Calculated properties

β-SbO2 (C2/c), interstitial H / the study of a defect (r²SCAN, against HSE06's band edges) / defect formation enthalpy at mid-gap EF under the growth conditions most favourable to the defect 0.28 eV